Calculated properties

At the r²SCAN+SOC level, intermetallic W3MoRh2 in #42 shows a density of states within about 0.2 eV of the Fermi energy of 0.901 states/eV per atom.

At the DFT (PBEsol) level, YFe2GeSi in #107 (remark: without LO-TO splitting) shows a highest optical phonon frequency at Γ of 432 1/cm.

Experiment gives SnS (herzenbergite, Pnma) a density of 5.22 g/cm³. According to r²SCAN+rVV10, stannous sulfide (SnS) in #36 has a cell length a of 3.980 angstrom, a b-axis length of 11.48 angstrom, a c-axis lattice parameter of 4.326 angstrom, a crystal density of 5.068 g cm⁻³, an avg. NN distance rNN of 2.608 angstrom and a smallest first-neighbour distance of sulfur of 2.608 angstrom.

According to vdW-DF3-opt1, SrMgBiH (strontium magnesium bismuth hydride) in #129 has a formation energy per atom of -0.68 eV/atom.

At the HSE12s level, intermetallic TaNbMo10 in #12 shows a density of states within about 0.4 eV of the Fermi energy of 0.415 states/eV per atom and an excess enthalpy over a mechanical mixture of Cmmm NbMo5 and Cmmm TaMo5 of -0.141 meV/atom.

According to BEEF-vdW, In2Bi2Se5 (indium bismuth selenide) in #164 (-4.5% equibiaxial strain in (0001), other strain components zero) (remark: without LO-TO splitting) has a highest optical phonon frequency at Γ of 179 1/cm.

At the DFT (PBEsol) level, PtAu2Cu4 in I4/mmm shows a volume per atom of 14.9 Å3/atom.

At the DFT (r2SCAN) level, AlB7P8 in P3m1 shows a formation energy per atom of -0.36 eV/atom.

According to DFT (r2SCAN), Ti3Nb3Ir2 in R32 has a phonon contribution to the basal-plane electrical resistivity at room temperature of 35.13 μΩ cm, a phonon-limited resistivity along the c axis at room temperature of 30.75 μΩ cm, an electron-phonon coupling strength λ of 0.327 and a mean free path of electrons at room temperature of 4.954 nm.

At the DFT (r2SCAN) level, intermetallic Ag2Cu2Al7In in #42 shows an Al–neighbour distance averaged over the 10 closest atoms of 2.821 angstrom.

According to DFT (r2SCAN), Ba3Sc4O9 (barium scandium oxide) in #166 has an electron effective mass m* of 1.81 m0.

According to DFT (r2SCAN), intermetallic LaNi4Al in #65 has a density of states within about 0.2 eV of the Fermi energy of 0.457 states/eV per atom, a Drude ħω_p (rms average over x, y and z) of 3.293 eV and a direction-averaged ρλ of 19.84 10⁻¹⁶ Ω m².

At the MACE-MPA-0 (machine-learned potential) level, InTe in Fm-3m (-1.2% biaxial strain in the (111) plane) shows a lowest optical phonon frequency at Γ (imaginary shown as negative) of 69.84 1/cm.

At the DFT (r2SCAN) level, GeSiC in #156 (external pressure of 9 GPa) (remark: without LO-TO splitting) shows a highest optical phonon frequency at Γ of 780 1/cm.

At the DFT (r2SCAN) level, AgZnScSe3 (silver zinc scandium selenide) in #8 (remark: doubtful) shows a harmonic mean of the directional hole effective masses of 0.698 m0.

At the MACE-MPA-0 (machine-learned potential) level, intermetallic WPtCd in #129 (under biaxial strain of +3% in the (001) plane) shows a volume per atom of 17.5 Å3/atom.

According to r²SCAN+D3(BJ), Si3GeO8 in Pmmm has a static dielectric constant κ of 11.2.

According to MACE-MPA-0+D3(BJ) (machine-learned potential), La2Zr2O5Te2 in #139 (remark: doubtful: it relaxed to a cell whose proportions differ from the given one's by over 8%) has a Voigt–Reuss–Hill shear modulus of 39.61 GPa, an E_VRH of 105.0 GPa, a C11 of 176.3 GPa, a C12 of 73.68 GPa, a C13 of 65.51 GPa and a C33 of 145.3 GPa.

According to MS2, Y2AlSi2 (yttrium aluminum silicide) in #71 (under biaxial strain of +0.5% in the (001) plane) has a density of states within about 0.2 eV of the Fermi energy of 0.457 states/eV per atom.

At the SevenNet-l3i5 (machine-learned potential) level, Rb2KTeH in P4/mmm (+1% uniaxial strain along [100]) shows a volume per atom of 36.2 Å3/atom.

According to DFT (PBEsol), Cs2RbRhF6 in R-3 (+1.5% shear strain between [11-20] and [0001]) has a static dielectric constant κ of 8.7.

At the r²SCAN+rVV10 level, intermetallic NiCu2 in #12 shows a formation energy per atom of 0.05 eV/atom.

At the r²SCAN+D3(BJ)-ATM level, La2AlSbTe6 in #8 (remark: doubtful) shows a harmonic mean of the directional hole effective masses of 0.534 m0.

According to PBEsol+SOC, Ag2MnSnS4 (silver manganese tin sulfide) in #121 has a max. atomic spin moment ms of 4.165 μB and a largest single-atom μ_orb (magnitude) of 0.003 μB.